Simulation summary

r2SCAN+rVV10 shifted to the HSE06 gap run on orthorhombic MgZn2Br6·6H2O in Immm, no. 71 finished: index of refraction along a at a wavelength of 589 nm = 1.70, refractive index at 589 nm for light polarized along b = 1.71, refractive index n in the crystallographic c direction at λ = 589 nm = 1.73
r2SCAN shifted to the HSE06 gap run on Gd3BiRu4O14 in R-3m finished: refractive index perpendicular to the c axis at 589 nm = 2.40, refractive index n in the crystallographic c direction at λ = 589 nm = 2.60
r2SCAN shifted to the HSE06 gap run on beta-Mo2SmRbO8 finished: index of refraction along a at a wavelength of 589 nm = 1.96, refractive index at 589 nm for light polarized along b = 1.96, refractive index n in the crystallographic c direction at λ = 589 nm = 1.95
r2SCAN+rVV10 shifted to the HSE06 gap run on trigonal ScLi2Cs3Br8 in P-3m1, no. 164 finished: refractive index perpendicular to the c axis at 589 nm = 1.77, refractive index n in the crystallographic c direction at λ = 589 nm = 1.79